DFT results

NaKInGaF6 (F-43m) / r2SCAN (remark: doubtful: the cell and its end members may not have kept one structure) / excess enthalpy over a mechanical mixture of Fm-3m NaIn2GaF6 and Fm-3m NaK2GaF6: 0.936 meV atom⁻¹